Computed values

* an extra Mn atom in amorphous SiO2, charge +2, mean over cells' lowest sites: r2SCAN meta-GGA (remark: a learned potential made the glass) net Bader charge of Mn 1.57 e, M_tot 5 Bohr magnetons
* AlH2Cp adsorbed on Al/Co-terminated CoAl(110): rev-vdW-DF2 d(Al–C) in the adsorbate 2.19 Å, longest Al–H bond in the adsorbed species 1.97 Å
* amorphous indium gallium zinc oxide with an atomic ratio of In:Ga:Zn = 1:2:1, Zn atom (neighbours O at 1.91, 1.94, 2.06 and 2.10 Å; nearest metal Zn at 2.77 Å; 3.77 Å from the defect) at interstitial H (charge +1; as a hydroxyl; nearest metals Ga at 2.5 Å, Ga at 2.5 Å, In at 2.6 Å, Ga at 2.9 Å and Ga at 3.3 Å): r2SCAN meta-GGA (remark: such values missed their lab check; a learned potential made the glass) nuclear quadrupole coupling constant C_Q of ⁶⁷Zn -30.1 MHz, quadrupolar asymmetry parameter η_Q 0.69
* gaseous MoO2(acac)⁻, triplet, anion of: (acetylacetonato)dioxomolybdenum: r2SCAN-D4//ωB97X-D3(BJ) (remark: the singlet is spin-contaminated, so the true gap is probably about twice this; a ground state's spin is unsure) S–T gap E_singlet − E_triplet (without ZPVE) 0.05 eV
* coherent epitaxial Ir film on V(100): DFT (PBEsol) (remark: the same calculation in r2SCAN+rVV10 missed its lab check on wetting) layer 1 addition energy per atom, relative to the equilibrium bulk metal (negative: wets) -1.02 eV, ΔE per atom for adding monolayer 2 from unstrained bulk metal 1.22 eV, ΔE per atom for adding monolayer 3 from unstrained bulk metal 0.07 eV, change in surface energy on adding the first monolayer, relative to the bulk metal -1.88 J/m², binding energy per atom of the first monolayer relative to free atoms (positive = bound) 9.40 eV, energy per atom to bury the first monolayer beneath the top substrate layer 0.16 eV
* amorphous SiO2 with one OH group to six Si (modelled as Si36O75H6), one CH4 molecule, at one cell's bottleneck, in a ring of 10 Si and 10 O atoms, centred 0.72 Å from the nearest atom of the undisturbed glass, closest contact H to H 1.77 Å: r2SCAN+rVV10 (remark: the glass is a bond-switching model) site-to-site jump distance across the barrier 7.1 Å, maximum net host-atom displacement Δr_max for the jump 0.3 Å, energy barrier for that single jump from its higher-energy side at coarser settings 1.95 eV, migration energy E_m for that individual jump from its deeper side, computed with coarser settings 2.19 eV
* bis(1-dimethylamino-2-methyl-2-propoxo)nickel adsorbed on α-cristobalite SiO2(101) with 4.9 single silanols per nm², coverage 0.61 per nm², intact: r2SCAN+rVV10 net QTAIM charge of the adsorbate 0.15 e, ΔE_vac on adsorption -1.16 eV
* bare Ru(0001) surface, reaction [C6H17N2Si]* + RuCp2 → C5H5* + [C6H17N2Si]Ru(C5H5)* (RuCp2 = bis(cyclopentadienyl)ruthenium) at a full inhibitor layer of bis(dimethylamino)dimethylsilane (bound by SiMe2(NMe2)2 → SiC6H17N2* + ½ H2; 1.9 per nm²), 1.57 nm² supercell: rev-vdW-DF2//r2SCAN+rVV10 (remark: not checked against measurements) reaction energy to the adsorbed products, relative to the separated reactants 0.79 eV